Simulation summary

Calculations on orthorhombic Ni₃RbO₆ (Cmcm, No. 63) with DFT-HSE06 yield a calculated band gap of 2.28 eV.